Calculated properties

formula, symmetry, functional, volume per atom [A^3/atom]
monoclinic Sc-Pt-Zn compound Sc2Pt4Zn3, C2/m, GGA-PBEsol, 15